First-principles data

Formula & Space group & Case & Method & Remark & Result & measured \\
\hline
Sn$_{2}$S$_{3}$Se & P3m1, No. 156 & I$_\text{S}$ (site 2 of 6), 16.7% I & r2SCAN+D3(BJ) & - & a-axis lattice constant 3.759 angstrom; unit-cell edge length c 24.78 angstrom; mean distance between the dopant and its 3 nearest neighbours 3.090 angstrom; lattice volume change on a per-atom basis 6.362 % & - \\
Pt$_{2}$GeSi & P2$_{1}$/m, No. 11 & As$_\text{Si}$, 1 in 8 & DFT (PBEsol) & - & substitution energy E$_{sub}$ 1.23 eV & - \\
Ga$_{2}$InAsSb$_{2}$ & P3m1, No. 156 & - & PET-MAD-S 1.6 (machine-learned potential) & - & V/N 28.9 Å³/atom & - \\
B2 CoAl & - & V$_\text{Co}^{0}$, 32-atom cell, Co-rich & DFT (PBEsol) & - & defect formation energy 1.35 eV & - \\
Cs$_{2}$MnTe$_{2}$ & C2/c, No. 15 & - & r2SCAN+rVV10 & - & highest spin moment of any atom 4.350 μB & - \\
InGa$_{3}$N$_{4}$ & Pc, No. 7 & C$_\text{N}$ (site 4 of 4), 6.25% C & DFT (PBE) & doubtful & net spin magnetization integrated over the cell 0.386 μB; highest spin moment of any atom 0.075 μB & - \\
CsRb3Cl2Br2 & I4/mmm & - & PBE+D3 & - & electron effective mass 0.41 m₀ & - \\
W$_{2}$Mo$_{2}$S$_{7}$Se & Pm, No. 6 & nanosheet, 1 layer & DFT-LDA & doubtful & ionization energy 5.86 eV & - \\
In$_{6}$Se$_{5}$S & Cm, No. 8 & nanosheet, 2 layers & PET-OMat-S+D3(BJ) (machine-learned potential) & - & cleavage energy 0.32 J/m² & - \\
CsRb$_{3}$WSeO$_{6}$ & P3, No. 143 & - & DFT-LDA & - & formation energy -1.85 eV per atom & - \\
Cd5Hg3SSeTe6 & No. 1 & - & DFT (PBE) & - & ΔH$_{mix}$ relative to Cd$_{8}$SSeTe$_{6}$ (Pmm2) and Hg$_{8}$SSeTe$_{6}$ (Pmm2) -0.635 meV per atom & - \\
GeSi$_{5}$N$_{8}$ & I-4, No. 82 & V$_\text{Si}^{0}$ (site 2 of 2), 28-atom cell, from the pure elements & DFT-LDA & doubtful: it includes the strain energy of another functional's geometry & defect formation energy 10.80 eV & - \\
CuSnO2 & P4mm & - & DFT-LDA & - & electronic DOS in a window of about ±0.2 eV centered on the Fermi energy 0.443 states/eV per atom & - \\
rock salt AgCl & - & (001) facet, 16.3 Å film & r2SCAN meta-GGA & - & ionization energy 5.51 eV & AgCl (Fm-3m): ionisation energy 6 eV (photoemission threshold) \\
Cd2ZnSeTe2 & Imm2 & (010) surface, 8.7 Å film & PBE0@PBE & - & electron affinity 3.30 eV & - \\
PdPtSbI & P3m1 & (11-20) surface, 8.5 Å film & DFT (PBEsol) & doubtful: it includes the strain energy of another functional's geometry & surface energy σ 0.50 J/m² & - \\
Be$_{2}$SiGeAs$_{4}$ & I-4, No. 82 & Sb$_\text{Si}$, 1 in 5 & DFT-LDA & doubtful & net spin magnetization integrated over the cell 0.000 μB; highest spin moment of any atom 0.000 μB & - \\
Na$_{4}$CuPdF$_{8}$ & P-1, No. 2 & - & DFT-LDA & - & net spin moment 0.07 μB/atom & - \\
CdGeBr$_{6}$ & - & nanosheet & r2SCAN meta-GGA & doubtful & directionally averaged hole effective mass (harmonic mean) 1.557 m₀ & - \\
NiFe & P4mm, No. 99 & (110) facet, 3.5 Å film & DFT (PBE) & - & E$_{vac}$ − E$_{F}$ 4.53 eV & - \\
LiAg$_{2}$Cd & P4/mmm, No. 123 & (110) facet, 6.8 Å film & DFT (PBEsol) & - & E$_{vac}$ − E$_{F}$ 4.04 eV & - \\
BCT-ZnO & - & (110) facet, 13.7 Å film & HSE06@PBE & - & calculated energy gap 2.71 eV & bulk ZnO (phase not stated): band gap 3.44 eV (direct, extrapolated to 0 K) \\
CuInSSe & P3m1, No. 156 & (11-20) facet, 6.0 Å film & MS2 & - & electron affinity 4.39 eV & - \\
YZnAsO & P4/nmm & (100) surface, 5.9 Å film & DFT-LDA & - & ionization energy 3.57 eV & - \\
MgPb & R-3m & (11-20) surface, 3.6 Å film & DFT (PBEsol) & - & E$_{vac}$ − E$_{F}$ 4.05 eV & - \\
η2-AlCu & - & - & r2SCAN meta-GGA & - & electronic DOS in a window of about ±0.4 eV centered on the Fermi energy 0.201 states/eV per atom & - \\
demicheleite-(I) (BiSI) & Pnma, No. 62 & (010) facet, 6.2 Å film & PET-MAD-S 1.6 (machine-learned potential) & - & surface energy σ 0.41 J/m² & - \\
Ti$_{3}$Cr$_{3}$C$_{2}$N$_{4}$ & P3m1, No. 156 & - & DFT-LDA & doubtful & electronic DOS in a window of about ±0.4 eV centered on the Fermi energy 0.701 states/eV per atom; degree of spin polarisation around E$_{F}$ 20.21 %; highest spin moment of any atom 1.625 μB & - \\
P2TaNbO8 & Immm & - & DFT (PBEsol) & - & V/N 9.5 Å³/atom & - \\
pyrite-type IrO$_{2}$ & - & In$_\text{Ir}$, 1 in 8 & r2SCAN meta-GGA & - & a-axis lattice constant 4.922 angstrom; mean distance between the dopant and its 6 nearest neighbours 2.134 angstrom; lattice volume change on a per-atom basis 2.547 % & - \\
Ti$_{2}$SiGe & Pmn2$_{1}$, No. 31 & (100) facet, 3.7 Å film & DFT-LDA & doubtful: it includes the strain energy of another functional's geometry & surface energy σ 2.06 J/m² & - \\
Sc$_{2}$Ni$_{2}$SnTe & R3m, No. 160 & (11-20) facet, 8.6 Å film & DFT-LDA & doubtful: the gap is so narrow that the bands may be crossed or inverted & calculated energy gap 0.03 eV & - \\